Calculated properties

HfRuCoGa (F-43m) was studied in PBEsol, where its isotropically averaged Drude plasma energy equals 1.772 eV, its orientation-averaged ρλ product equals 67.75 10⁻¹⁶ Ω m², its Poisson's ratio from the Hill-averaged bulk and shear moduli equals 0.295, its aggregate compressional wave velocity V_P equals 5.314 km s⁻¹, its transverse wave speed c_T in a polycrystalline solid equals 2.866 km s⁻¹ and its Debye temperature from elastic wave velocities equals 394.6 K.

La3CuN (P4/mmm) was studied in PBEsol, where its isotropically averaged Drude plasma energy equals 4.600 eV, its in-plane Drude plasma frequency equals 4.961 eV, its Drude plasma energy ħω_p along the c axis equals 3.774 eV, its orientation-averaged ρλ product equals 11.56 10⁻¹⁶ Ω m², its resistivity–mean free path product in the basal plane equals 10.08 10⁻¹⁶ Ω m² and its c-axis resistivity scaling figure of merit (ρ_0λ) equals 16.36 10⁻¹⁶ Ω m².